Computed values

When Ir(cyclo[C(CH2)CHCHCHCH])(chd) adsorbed on Ir(211) (chd: 1,3-cyclohexadiene) is calculated with RPBE//rev-vdW-DF2 (remark: the same calculation in rev-vdW-DF2 missed its lab check; a pose with a barely broken bond is lower; some starts fell apart, so it may be short-lived), the energy of formation from Ir(s), CH4(g) and H2(g) is 12.79 eV.